- RhAl (Pm-3m), La migration by the vacancy mechanism, on Al's site, paired with a vacancy of Al, rich limits set by the pure elements or spontaneous vacancies, ignoring other compounds: RPBE on r2SCAN geometries (remark: the same calculation in r2SCAN missed its lab check; an upper bound; diffusion in real samples may be far faster) Rh-rich activation energy for diffusion via equilibrium vacancies 1.49 eV, Al-rich activation energy for diffusion via equilibrium vacancies 3.08 eV
- hexagonal tantalum mononitride (#189), Mg diffusion via vacancies, Ta-site species + V_Ta pair, chemical-potential range cut off by elemental precipitation or spontaneous vacancies, stability against other compounds not imposed: PBEsol on r2SCAN geometries (remark: the same calculation in r2SCAN missed its lab check; may not be converged with the cell's size; diffusion in real samples may be far faster) Ta-rich activation energy for diffusion via equilibrium vacancies 7.43 eV, N-rich activation energy for diffusion via equilibrium vacancies 4.74 eV
- IrSi (Pnma), Ag migration by the vacancy mechanism, on Si's site, paired with a vacancy of Si, axes b < a < c, rich limits set by the pure elements or spontaneous vacancies, ignoring other compounds: optB86b-vdW on r2SCAN geometries (remark: the same calculation in r2SCAN missed its lab check; diffusion in real samples may be far faster) Ir-rich activation energy for diffusion via equilibrium vacancies 2.76 eV, Si-rich activation energy for diffusion via equilibrium vacancies 4.06 eV
- cubic ruthenium monosilicide (#221), Pt diffusion via vacancies, Si-site species + V_Si pair, chemical-potential range cut off by elemental precipitation or spontaneous vacancies, stability against other compounds not imposed: r2SCAN (remark: this method missed its lab check; an upper bound; diffusion in real samples may be far faster) Ru-rich activation energy for diffusion via equilibrium vacancies 2.63 eV, Si-rich activation energy for diffusion via equilibrium vacancies 2.90 eV
- orthorhombic dimolybdenum carbide (#60), Sb diffusion via vacancies, on the Mo site, paired with a V_Mo, axes a < c < b, rich limits from the pure elements or spontaneous vacancy formation, competing phases ignored: optB86b-vdW on r2SCAN geometries (remark: the same calculation in r2SCAN missed its lab check; diffusion in real samples may be far faster) Mo-rich activation energy for diffusion via equilibrium vacancies 4.81 eV, C-rich activation energy for diffusion via equilibrium vacancies 4.53 eV
- cubic platinum dialuminide (#225), Co diffusion via vacancies, Al-site species + V_Al pair, chemical-potential range cut off by elemental precipitation or spontaneous vacancies, stability against other compounds not imposed: PBEsol on r2SCAN geometries (remark: the same calculation in r2SCAN missed its lab check; diffusion in real samples may be far faster) Pt-rich activation energy for diffusion via equilibrium vacancies 2.25 eV, Al-rich activation energy for diffusion via equilibrium vacancies 3.55 eV
- TiN (Fm-3m), K migration by the vacancy mechanism, on Ti's site, paired with a vacancy of Ti, rich limits set by the pure elements or spontaneous vacancies, ignoring other compounds: RPBE on r2SCAN geometries (remark: the same calculation in r2SCAN missed its lab check; diffusion in real samples may be far faster) Ti-rich activation energy for diffusion via equilibrium vacancies 4.96 eV, N-rich activation energy for diffusion via equilibrium vacancies 3.19 eV
- Ni2Al3 (P-3m1), Co migration by the vacancy mechanism, on Ni's site, paired with a vacancy of Ni, rich limits set by the pure elements or spontaneous vacancies, ignoring other compounds: PBEsol on r2SCAN geometries (remark: the same calculation in r2SCAN missed its lab check; diffusion in real samples may be far faster) Ni-rich activation energy for diffusion via equilibrium vacancies 4.80 eV, Al-rich activation energy for diffusion via equilibrium vacancies 3.25 eV
- hexagonal zirconium (#194), Ca diffusion via vacancies, substituting for Zr, as a complex with a vacant Zr site: optB86b-vdW on r2SCAN geometries (remark: the same calculation in r2SCAN missed its lab check on differences between solutes) intrinsic diffusion activation energy (equilibrium vacancies) 2.63 eV, activation energy for diffusion with a frozen-in vacancy concentration 0.47 eV
- hexagonal vanadium mononitride (#187), Nb diffusion via vacancies, at a V lattice site with a paired V vacancy, rich limits bounded by the pure elements or by spontaneously forming vacancies, no competing compounds included: PBEsol on r2SCAN geometries (remark: the same calculation in r2SCAN missed its lab check; diffusion in real samples may be far faster) V-rich activation energy for diffusion via equilibrium vacancies 7.20 eV, N-rich activation energy for diffusion via equilibrium vacancies 4.45 eV
- cubic aluminum (#225), Fe diffusion via vacancies, substituting for Al, as a complex with a vacant Al site: PBEsol on r2SCAN geometries (remark: the same calculation in r2SCAN missed its lab check on differences between solutes) intrinsic diffusion activation energy (equilibrium vacancies) 2.05 eV, activation energy for diffusion with a frozen-in vacancy concentration 1.36 eV